Computed values

Cs3AuSi4 (space group Pmmn) by r2SCAN meta-GGA => computed lowest direct energy gap with spin–orbit effects 1.05 eV
La2NiCoO6 (space group R-3) by r2SCAN+U => hole effective mass in the ab plane 0.59 m_e, effective mass of holes in the c direction 0.73 m_e